Simulation summary

We ran r2SCAN meta-GGA on the Hf2CN (110) surface in P4/nmm (9.1-Å-thick slab) and found that its mean distance to the nearest neighbour is 2.196 Å, its distance between the film's outermost nuclei is 7.024 Å and its shortest distance between two atoms is 2.096 Å.

We ran r²SCAN+rVV10 on neutral Sb on the Si site in Ni9Si2Sb in P4/mmm (supercell size: 48 atoms, reference: pure elements) and found that its formation energy is 1.62 eV.